DFT results

compound; symmetry; system; functional; remark; smallest-magnitude principal value of the ¹⁷⁷Hf hyperfine tensor [MHz]; intermediate-magnitude principal value of the ¹⁷⁷Hf hyperfine tensor [MHz]; ¹⁷⁷Hf HFC principal value Aii (greatest in magnitude) [MHz]
monoclinic HfO2; P21/c; F on O's site next to Lu on Hf's site, charge +1, spin 1/2, on the O site with 3 Hf at a mean 2.08 Å, about C1 symmetry, nucleus: Hf with 7 O at 2.04 to 2.26 Å, 3.51 Å from the atom with the most spin; HSE06; the isotropic part lacks core polarization; -3.88; -3.99; -4.10